Calculated properties

We ran HSE06 on monoclinic AlScY$_6$N$_8$ (space group P2/m) and found that its computed maximum gap around the Fermi energy is 1.135 eV and its computed HOMO-LUMO energy gap ΔE$_{HL}$ is 1.135 eV.